First-principles data

| Crystal | Space group | System | Functional | net magnetization [Bohr magnetons per atom] |
|---|---|---|---|---|
| L12 CrNi3 | Pm-3m | - | WC | 0.6 |
| CsCl-type TiCo | - | [001], [110] shear strain component = +6.75% | r2SCAN+SOC | 0.4 |